DFT results

compound  space group  functional  remark  energy relative to the composition-weighted average of Ge$_{3}$C and Si$_{3}$C in their P-4m2 forms [meV atom⁻¹]
Si2GeC  P-4m2  DFT-PBE  doubtful: it includes the strain energy of another functional's geometry  -28.42